DFT results

clean Cu(111), dimethylbis(methylcyclopentadienyl)hafnium adsorbed on a full inhibitor layer of aniline (bound by aniline → C6H6N* + ½ H2; 5.4 per nm²), 1.48 nm² cell | optB88-vdW//r²SCAN+rVV10 (remark: not checked against measurements) | molecular adsorption energy (negative if bound): -0.69 eV
m-HfO$_{2}$($\bar{1}$11) with surface hydroxyls present as bridging OH (2.3 nm⁻²) and terminal OH (2.3 nm⁻²), MoO2Cl2 adsorbed on a full inhibitor layer of aniline (bound by aniline + OH* → C6H6N* + H2O; 4.6 per nm²), 1.31 nm² cell | r²SCAN+rVV10 (remark: not checked against measurements) | molecular adsorption energy (negative if bound): -0.32 eV